DFT results

α-quartz SiO2(0001) with 9.7 geminal silanols per nm², recoil ejection of OH from the surface, kick along the outward normal to the group OH as a whole, which has 1 O-Si bond to the surface and whose O lies 0.01 Å below the highest atom, 1.44 nm² cell at 0 K, one trajectory after a recoil of 8.136 eV; r2SCAN molecular dynamics; maximum atomic displacement in the slab as the OH clears the surface 0.85 Å
Si0.5Ge0.5(100)-(2×1), with one H on each dimer atom, then modified (added HF: 0.8 per nm²), recoil ejection of SiHF from the surface, kick along the outward normal to the group SiHF as a whole, which has 2 Si-Si bonds to the surface and whose Si lies 1.47 Å below the highest atom, 1.22 nm² cell at 0 K, one trajectory after a recoil of 7.019 eV; r2SCAN molecular dynamics; maximum atomic displacement in the slab as the SiHF clears the surface 0.59 Å